Simulation summary

Crystal  System  Theory  Remark  Core-level Hf 4f7/2 binding-energy shift (relative to the substrate's own line) [eV]  Initial-state part of the Hf 4f7/2 shift (relative to the substrate's own line) [eV]  Final-state (screening) part of the Hf 4f7/2 shift (relative to the substrate's own line) [eV]
bare m-HfO2(001) surface  surface Hf atom (bonded to 5 O, and to F of the adsorbate; 0.9 Å below the adsorbate-free surface's top heavy atom; Hf-O 2.01 to 2.19 Å, Hf-adsorbate F 2.12 Å) beside reacted hexafluorobutadiene (split into C4F4 (on Hf and O) and 2 × F (on Hf)), coverage 0.95 per nm²  r²SCAN ΔSCF on r²SCAN+rVV10 geometries  its lab check passed, but had no case like this; the surface is metastable, as it has a lower form; other products may be lower; less sure for a transition metal in a compound  -0.32  -0.53  0.21